Within r2SCAN meta-GGA, DyAsO4 (space group I41/amd) (remark: 4f moments left out) is found to have a magnetization M of 0.00 Bohr magnetons per atom. Measurements on Si (Fd-3m) find a density of 2.33 g/cm³ (cubic, 298 K) and a cohesive energy of 450 kJ/mol (heat of vaporisation). Within r2SCAN meta-GGA, silicon is found to have a ρ_calc of 2.31 g cm⁻³, an energy above the lowest-energy combination of other phases of 0 meV per atom and a cohesive energy (E_coh) of 4.67 eV/atom.